Computed values

Sr2TeI2 (P-3m1) was studied in r²SCAN+D3(BJ), where its unit cell dimension a equals 4.742 Å, its c equals 10.84 Å, its D_calc equals 4.378 g cm⁻³ and its average nearest-neighbor distance ⟨dNN⟩ equals 3.292 Å.
Experimentally, unstrained Ba2SiO4 (Pnma) has a density of 5.48 g/cm³ (Eu2+-activated phosphor). Within HSE06, barium orthosilicate (Ba2SiO4) (P21/m) (-2.4% (100) biaxial strain) is found to have a unit cell dimension a of 5.968 Å, a lattice parameter b of 5.586 Å, a c of 7.592 Å, a D_calc of 4.943 g cm⁻³, an average nearest-neighbor distance ⟨dNN⟩ of 1.921 Å and a smallest first-neighbour distance of silicon of 1.630 Å.
Within PBE+U, SrSmNi2O5 (Pmma) is found to have a unit cell dimension a of 7.766 Å, a lattice parameter b of 3.883 Å and a c of 7.607 Å.
Within r2SCAN, Cd2SnHg3Te6 (Cm) is found to have a unit cell dimension a of 14.41 Å, a lattice parameter b of 4.329 Å, a c of 12.30 Å, a D_calc of 8.206 g cm⁻³, an average nearest-neighbor distance ⟨dNN⟩ of 3.010 Å and a conventional unit-cell parameter β of 115.5 degrees.